1. Ni₃CoLa₂As₄ [No. 115]: DFT-r2SCAN formation energy -0.89 eV/atom